Computed values

TiCo$_7$ (Fm$\bar{3}$m) by PBEsol -> bulk modulus 219 GPa
LiScRhAs (F$\bar{4}$3m) by PBEsol -> elastic constant C44 82.26 GPa, Poisson's ratio (Hill average) 0.311, longitudinal speed of sound in a polycrystal 5.470 km/s, transverse speed of sound in a polycrystal 2.865 km/s, elastic Debye temperature 392.0 K
K2BaTa2O7 (I4/mmm) by MACE-MPA-0 (machine-learned potential) -> bulk modulus 97 GPa
Au$_2$Tl$_2$I$_3$Br$_5$ (P1) by HSE06 -> calculated band gap 1.03 eV
Sn$_4$S$_2$SeTe (P4mm), at the lattice parameters of Pb$_4$S$_2$SeTe by HSE06 -> calculated smallest direct gap 0.490 eV
TiGaAl (P4/nmm), on the lattice of HfGaAl by PBEsol -> resistivity from phonons at 300 K (in the basal plane) 42.00 μΩ cm, resistivity from phonons at 300 K (along c) 33.22 μΩ cm, electron-phonon coupling constant λ 0.357, electrons' mean free path at 300 K 5.203 nm
AgCd$_2$BO$_4$ (I$\bar{4}$2m) by PBEsol -> density of states within about 0.2 eV of the Fermi level 0.116 states/eV per atom, shear modulus (Hill average) 24.19 GPa, Young's modulus (Hill average) 68.51 GPa, elastic constant C11 170.8 GPa, elastic constant C12 128.3 GPa, elastic constant C13 122.1 GPa
Sn4As7N (R3) by vdW-DF2 -> density of states within about 0.4 eV of the Fermi level 0.619 states/eV per atom
BaAu2B2 (I4/mmm) by MACE-MPA-0 (machine-learned potential) -> lowest optical phonon at the zone centre (negative if imaginary) 10.56 cm⁻¹
Y$_3$Zr$_3$SbAs$_5$ (Cm) by PBEsol -> calculated band gap 0.00 eV
L12 Pt$_3$Ag, +2.4% (001) biaxial strain by LDA -> density of states within about 0.2 eV of the Fermi level 0.887 states/eV per atom, mean Fermi velocity 4.308 10⁵ m/s, mean in-plane stress, positive in tension 3.494 GPa
Zr$_2$CrMn$_2$Fe (C2/m) by SevenNet-0 (machine-learned potential) -> volume 14.6 Å³/atom
CdPbF$_6$ (R$\bar{3}$) by HSE12s (remark: doubtful: it relaxed to a cell whose proportions differ from the given one's by over 8%) -> calculated smallest direct gap 4.667 eV
HfNiP (P6$_3$/mmc) by r2SCAN -> density of states within about 0.2 eV of the Fermi level 0.466 states/eV per atom, Drude plasma energy (mean over directions) 4.420 eV, Drude plasma energy (in the basal plane) 4.192 eV, Drude plasma energy (along c) 4.844 eV, resistivity times mean free path, ρλ (mean over directions) 12.95 10⁻¹⁶ Ω m², resistivity times mean free path, ρλ (in the basal plane) 13.80 10⁻¹⁶ Ω m²
Al4NP2As (Pmm2) by GFN1-xTB (tight binding) (remark: without LO-TO splitting) -> top optical phonon 436 cm-1
CrC$_2$ (P6$_4$22) by PBEsol -> energy of formation 1.08 eV/atom